DFT results

crystal  space group  case  method  result
Hg3WN4  I-42m  ε_[001] = +2%, uniaxial  MACE-MPA-0 (machine-learned potential)  energy relative to the unstrained structure 1.027 meV/atom; uniaxial tensile stress (negative in compression) 0.992 GPa
In3B2As5  Imm2  +3% (100) biaxial strain  DFT-r2SCAN  energy relative to the unstrained structure 21.01 meV/atom; mean in-plane normal stress in the tension-positive convention 5.026 GPa